Calculated properties

crystal  space group  theory  formation energy [eV/atom]
Pb₅ZnSeTe₅  P3m1, no. 156  HSE06  -0.44